DFT results

| Formula | Case | Functional | Remark | Isotropic part of the ¹H hyperfine tensor [MHz] | Weakest principal hyperfine coupling to the hydrogen-1 nucleus [MHz] | Principal value of A(¹H) with the second-largest magnitude [MHz] | ¹H A-tensor principal value (largest by absolute value) [MHz] |
|---|---|---|---|---|---|---|---|
| InGaZnO4 in a low-density amorphous state at 5.24 g/cm³ | H atom (neighbours Ga at 1.64 Å (which has 3 O), Ga at 1.84 Å (3 O); nearest O at 2.65 and 2.74 Å) at an O vacancy holding one H (charge 0; as H on metal; the missing O was bonded to 2 Ga and 1 Zn; nearest metals Ga at 1.8 Å, Ga at 1.8 Å, In at 3.0 Å, Zn at 3.1 Å and Zn at 4.0 Å) | r²SCAN | not checked against measurements; a learned potential made the glass; this form is never the stable one in HSE06 | 28.4 | 25.5 | 26.6 | 33.0 |